DFT results

At the r²SCAN level, K2ZrAs2O6 (P-3m1, No. 164) shows an ab-plane effective electron mass of 0.88 m_e and a me* along c of 0.90 m_e.

According to r2SCAN+rVV10, C16H16N2O2S (P-1, No. 2) has a me* (6° from a*) of 3.6 m_e, a me* at 8° from c of 9.2 m_e and an electron effective mass at 8° from the normal to the ac plane of 30 m_e.

According to r2SCAN+rVV10, BaCa2MgCl8 (P2/m, No. 10) has an electron effective mass along b of 0.55 m_e, a me* (11° from a*) of 0.59 m_e and a me* at 11° from c of 0.70 m_e.

According to r2SCAN+rVV10, Bi2InS4Cl (C2/m, No. 12) has an electron effective mass along b of 0.21 m_e, a me* at 6° from c of 0.28 m_e and a me* (6° from a*) of 0.47 m_e.

At the r²SCAN level, SrCuSbS3 (P21/m, No. 11) shows an electron effective mass along b of 0.19 m_e, an electron mass 3° off the a-axis of 0.62 m_e and an electron effective mass at 3° from c* of 16 m_e.

According to r2SCAN+rVV10, K3InCl6 (P21/c, No. 14) has a me* at 2° from c of 0.68 m_e, an electron effective mass along b of 0.82 m_e and a me* (2° from a*) of 1.2 m_e.

At the r2SCAN+U level, Sr3TiMo2O9 (C2, No. 5) shows a conduction-band effective mass along the [101] axis of 1.5 m_e, an electron effective mass at 20° from [10−1] of 5.6 m_e and an electron effective mass along b of 7.1 m_e.

At the r2SCAN+U level, CsNiF3 (R-3m) shows an ab-plane effective electron mass of 16 m_e.